{"compound": "ferroelectric lithium tantalate", "space_group": "#161", "system": "Zr incorporated on the Ta sublattice (ZrTa)", "method": "HSE06", "zirconium displacement from the lattice site in the +3 charge state [angstrom]": 0.17}
{"compound": "low-cristobalite SiO2(101) (single-silanol coverage: 4.9 nm⁻²)", "system": "band of the O-H stretch of hydrogen-bonded OH bonded to Si (one mode per cell) at the reacting site before the step B-O-H* + Hf(NMe2)4 → B-O-Hf(NMe2)3* + HNMe2 (earlier: BCl3 binds at O-H and loses Cl as HCl, then H2O replaces the grafted group's Cl with OH, releasing HCl (twice)), slab model with a cell area of 1.6 nm²", "method": "rev-vdW-DF2", "remark": "not checked against measurements", "IR intensity per cell from the dynamic dipole normal to the surface [km/mol]": 52}